At the EAM (force field) level, the (100) surface of ordered W₀.₄Mo₀.₆ (C2/m, #12) (t_film = 19.4 Å) shows a specific surface energy of 2.5 J/m^2.
According to LDA, the (100) surface of ordered Hf₀.₅Zr₀.₅Si₂ (Pmma, #51) (t_film = 7.3 Å) (remark: doubtful: it includes the strain energy of another functional's geometry) has a specific surface energy of 1.8 J/m^2.
According to PET-OMat-S (machine-learned potential), the (112̄0) surface of CoAl₃ (R3̄m, #166) (t_film = 7.0 Å) has a specific surface energy of 1.4 J/m^2.
According to PBE, the (100) surface of C11b niobium disilicide (I4/mmm, #139) (t_film = 6.6 Å) has a specific surface energy of 2.2 J/m^2.
According to PBE, the (110) surface of PtNiAl2 (Pmmm) (10.6 Å film) has a specific surface energy of 1.2 J/m^2.
At the EAM (force field) level, the (001) surface of NiFe (Pmma, #51) (t_film = 17.2 Å) (remark: doubtful) shows a specific surface energy of 1.7 J/m^2.
At the PBE level, the (100) surface of Pt₃Ge₂ (Cmcm, #63) (t_film = 3.5 Å) shows a specific surface energy of 0.7 J/m^2.
At the SevenNet-0 (machine-learned potential) level, the (110) surface of fluorite-type cobalt disilicide (Fm3̄m, #225) (t_film = 7.5 Å) shows a specific surface energy of 1.0 J/m^2.
Experimentally, Au (Fm-3m) has a mean surface energy of 1.41 J/m² (near melting point). At the EAM (force field) level, the (111) surface of face-centered cubic gold (t_film = 9.6 Å) shows a specific surface energy of 1.2 J/m^2.
At the PET-OMAD-S (machine-learned potential) level, the (100) surface of In₃As₂Sb (I4̄m2, #119) (t_film = 6.6 Å) shows a specific surface energy of 0.5 J/m^2.
According to SevenNet-0 (machine-learned potential), the (112̄0) surface of AlZr (P6̄m2, #187) (t_film = 10.8 Å) has a specific surface energy of 1.4 J/m^2.
At the PBE level, the (11-20) surface of Ga3PAsSb (P3m1) (6.2 Å film) shows a specific surface energy of 0.5 J/m^2.